compound, symmetry, functional, bulk modulus B0 [GPa]
MnRu2, C2/m, r²SCAN, 209
Sr2PdPt4Ge3, P-4m2, r²SCAN, 113
Ba4RhSe, C2/m, r2SCAN+rVV10, 13
Ag5In, R32, r²SCAN, 98
SnBr4·5H2O, C2/c, r2SCAN+rVV10, 18
La3UO6Cl3, P6_3/m, r²SCAN, 83
SrMg2In4, I4/mmm, r²SCAN, 42
BaCo2(P2O7)2, P-1, r2SCAN+U, 57
Sc2NiS, Cmcm, r²SCAN, 104
Cu2InO4, I4_1/a, r²SCAN, 175
ZrNbAl6, P4/mmm, r²SCAN, 122
C4H12ORe, C2/c, r2SCAN+rVV10, 12
K2PdP2S6, Pnma, r2SCAN+rVV10, 17
Mg5Al2Sn, I4/mcm, r²SCAN, 45
CaHf4Se8, R-3m, r2SCAN+rVV10, 44
ScRhCuAu, Pmmm, r²SCAN, 161